Computed values

Ir3Fe3Pd [Cmcm], at 9 GPa by SCAN => density of states N(E) averaged over approximately EF ± 0.4 eV 0.852 states/eV per atom, highest spin magnetic moment among all atomic sites 3.044 μB